LiGaI3 [No. 11]; r2SCAN+rVV10; avg. Bader charge (Li): 0.91 e; avg. Bader charge (Ga): 0.76 e; avg. Bader charge (I): -0.56 e
CePuMg2Hg4 [No. 166]; DFT (r2SCAN); Ce 5d orbital occupancy per atom: 3.0; EF-referenced center of mass of the occupied Ce 5d partial DOS: -2.19 eV; Ce 4f orbital occupancy per atom: 1.2; EF-referenced center of mass of the occupied Ce 4f partial DOS: -0.46 eV; Pu 6d orbital occupancy per atom: 3.5; EF-referenced center of mass of the occupied Pu 6d partial DOS: -2.56 eV
Ni4CuZn7 [No. 2]; DFT (r2SCAN); plasma energy ħω_p: 5.55 eV; RMS Fermi velocity: 5.92 ×10⁵ m/s; bulk resistivity × electron mean free path: 10.0 ×10⁻¹⁶ Ω m²; plasma frequency along the direction where it is lowest: 4.73 eV; ωp,max: 6.00 eV; ρ0λ along the best axis: 8.70 ×10⁻¹⁶ Ω m²
Ca2PtGa2 [No. 12]; DFT (r2SCAN); single-crystal elastic constant C44: 33.4 GPa; single-crystal elastic constant C55: 27.8 GPa; single-crystal elastic constant C66: 26.6 GPa; single-crystal elastic constant C15: -2.6 GPa; single-crystal elastic constant C25: 5.9 GPa; single-crystal elastic constant C35: -2.8 GPa
CaInTaO5 [No. 15]; DFT (r2SCAN); electron effective mass m*: 0.53 mₑ
Ca3Y4S8 [No. 12]; DFT (r2SCAN); worst-axis ρ0λ: 32.2 ×10⁻¹⁶ Ω m²
Hf2Ta4C3P3 [C2/c]; DFT (r2SCAN); electric field gradient (EFG) Vzz at hafnium nuclei: -6.82 ×10²¹ V/m²; Hf-site field-gradient asymmetry parameter: 0.30; unsigned quadrupole coupling constant (QCC) of Hf: 556 MHz; highest nuclear quadrupole resonance frequency of hafnium: 118 MHz
MgAg2Zn [Imm2]; DFT (r2SCAN); bare intraband plasma frequency ħω_p: 7.36 eV; minimum Drude plasma frequency over polarization directions: 5.87 eV; lowest plasmon energy ħω_pl: 8.69 eV; LSPR quality factor −ε′/ε″ (λ = 633 nm): 1.2; αs (opaque sample): 21 %; visible light transmittance of a 10 nm film: 23 %
Co3RuIr4 [P4/mmm]; DFT (r2SCAN); avg. Bader charge (Co): 0.46 e; avg. Bader charge (Ru): 0.30 e; avg. Bader charge (Ir): -0.42 e
Cu2Au3Zn2 [No. 12]; DFT (r2SCAN); avg. Bader charge (Cu): 0.14 e; avg. Bader charge (Au): -0.43 e; avg. Bader charge (Zn): 0.51 e
Gd5Po2O10Cl3 [No. 12]; DFT (r2SCAN); atomic volume: 17.6 A^3/atom
Ca2Pt4AlGe3 [No. 115]; DFT (r2SCAN); C_abs/V of a small sphere in water (400–700 nm): 29 μm²/μm³; C_abs/V of a small sphere in water (700–1350 nm): 5.8 μm²/μm³